Simulation summary

crystal & space group & case & functional & remark & harmonic average of the effective mass of holes over crystal directions [m_e] \\
\hline
MgZnO$_{2}$ & C2/m & uniaxially strained by -2.4% along [100] & PBE+D3 & doubtful & 0.931 \\
BiPS$_{4}$ & I$\bar{4}$ & - & PBEsol & doubtful & 0.689 \\
Cu2AlGaO4 & P-3m1 & - & PBE & doubtful & 4.111 \\
CdGa$_{2}$O$_{4}$ & Fd$\bar{3}$m & fixed CdIn$_{2}$O$_{4}$ cell & PBE & doubtful & 1.814 \\